Calculated properties

SiHMe3 adsorbed on bare cubic TaN(100), distorted, coverage 0.65 per nm², intact by vdW-DF2 (remark: the thin slab distorts; the surface is metastable, as it has a lower form; at best metastable, as a reacted form is lower in r2SCAN+rVV10) -> shortest bond from adsorbate H to surface Ta 2.06 Å